Calculated properties

* Zr2MoB6 in P6/mmm, neutral Zr vacancy, 27-atom cell: LAK density of electronic states g(E) within roughly 0.4 eV on either side of the Fermi level 0.274 states/eV per atom
* BaOsO3 in Pm-3m, no. 221: r2SCAN density of electronic states g(E) within roughly 0.4 eV on either side of the Fermi level 0.342 states/eV per atom, spin polarisation near the Fermi level -26.99 %, max. atomic spin moment m_s 1.012 μ_B
* TiTaAl4 in I-4m2, no. 119: r2SCAN density of electronic states g(E) within roughly 0.4 eV on either side of the Fermi level 0.457 states/eV per atom
* V2CrCo in P4/mmm, no. 123, Fe dopant on a Co site, 1 out of 8: r2SCAN (remark: doubtful) density of electronic states g(E) within roughly 0.4 eV on either side of the Fermi level 0.745 states/eV per atom, spin polarisation near the Fermi level 62.26 %, total magnetization of the cell 7.801 μ_B, max. atomic spin moment m_s 1.270 μ_B
* ZrNbRuC in P-6m2, W substituting for Nb, 1 in 8: MS1 density of electronic states g(E) within roughly 0.4 eV on either side of the Fermi level 0.604 states/eV per atom
* Sn2Si4C3Ge3 in P1, no. 1: vdW-DF2 density of electronic states g(E) within roughly 0.4 eV on either side of the Fermi level 0.195 states/eV per atom
* La3YNi8 in Cm, no. 8: r²SCAN+SOC density of electronic states g(E) within roughly 0.4 eV on either side of the Fermi level 0.618 states/eV per atom
* Nb3Mn8Ir in P3m1, no. 156: SOGGA density of electronic states g(E) within roughly 0.4 eV on either side of the Fermi level 1.263 states/eV per atom
* VRh6Al in P4/mmm, no. 123, neutral antisite Al on the vanadium sublattice, 32 atoms/cell: HSE12s density of electronic states g(E) within roughly 0.4 eV on either side of the Fermi level 0.495 states/eV per atom
* Mg3ZrCu4 in R-3m, no. 166, Ti dopant on a Zr site, 1 out of 4: HSE06 density of electronic states g(E) within roughly 0.4 eV on either side of the Fermi level 0.357 states/eV per atom
* Fe2ZnAl in P4/mmm, no. 123: LDA density of electronic states g(E) within roughly 0.4 eV on either side of the Fermi level 0.817 states/eV per atom, spin polarisation near the Fermi level -55.58 %, max. atomic spin moment m_s 2.033 μ_B
* Zr2RuPt3Si4 in P-4m2: SOGGA11 density of electronic states g(E) within roughly 0.4 eV on either side of the Fermi level 0.348 states/eV per atom
* Ti3AgAl4 in P2/m, W substituting for Ti (next to 8 Al and 4 Ti), 16.7% W: PBEsol density of electronic states g(E) within roughly 0.4 eV on either side of the Fermi level 0.636 states/eV per atom
* UBiTe in P4/nmm, no. 129, neutral Bi vacancy, 24 atoms/cell: PBEsol+D3(BJ)-ATM density of electronic states g(E) within roughly 0.4 eV on either side of the Fermi level 2.314 states/eV per atom, spin polarisation near the Fermi level 87.86 %, total magnetization of the cell 21.33 μ_B, max. atomic spin moment m_s 2.386 μ_B
* Pt3PdTe8 in C2/m, no. 12, neutral antisite Pd on the Te sublattice (site 3 of 3), 36 atoms/cell: HSE06 (remark: doubtful: the cell, or its vacuum, may be too small for this result) density of electronic states g(E) within roughly 0.4 eV on either side of the Fermi level 0.266 states/eV per atom
* Ca2Pd3Bi in R-3m, no. 166, neutral H in an interstitial position, 24 atoms/cell: r²SCAN+rVV10 density of electronic states g(E) within roughly 0.4 eV on either side of the Fermi level 0.414 states/eV per atom
* HfMo3Se2Te6 in P3m1, no. 156, As dopant on a Te site (site 5 of 6), 1 out of 24: r²SCAN+rVV10 density of electronic states g(E) within roughly 0.4 eV on either side of the Fermi level 0.273 states/eV per atom
* Ti2Ag in I4/mmm, no. 139, Zn dopant on a Ti site, 1 out of 18: LDA density of electronic states g(E) within roughly 0.4 eV on either side of the Fermi level 0.786 states/eV per atom
* CuTiGe in P6_3mc, no. 186, neutral Cu vacancy, 36 atoms/cell: HSE06 density of electronic states g(E) within roughly 0.4 eV on either side of the Fermi level 0.299 states/eV per atom
* Mg2FeO4 in I4_1/amd, no. 141, neutral O vacancy, 28 atoms/cell: LDA density of electronic states g(E) within roughly 0.4 eV on either side of the Fermi level 0.315 states/eV per atom, spin polarisation near the Fermi level 96.28 %, total magnetization of the cell 18 μ_B, max. atomic spin moment m_s 3.786 μ_B
* fluorite-type PtSn2 in Fm-3m, Sb substituting for Pt, 1 in 8: r2SCAN (remark: doubtful) density of electronic states g(E) within roughly 0.4 eV on either side of the Fermi level 0.459 states/eV per atom
* Hf2TaS5Te in P3m1, no. 156, Ga dopant on a Hf site (6-fold site), 1 out of 8: r²SCAN+D3(BJ) density of electronic states g(E) within roughly 0.4 eV on either side of the Fermi level 0.334 states/eV per atom
* Ti5Te4 in I4/m: LDA density of electronic states g(E) within roughly 0.4 eV on either side of the Fermi level 0.920 states/eV per atom
* B1 ScSe, Pt dopant on a Sc site, 1 out of 16: r²SCAN+SOC density of electronic states g(E) within roughly 0.4 eV on either side of the Fermi level 0.577 states/eV per atom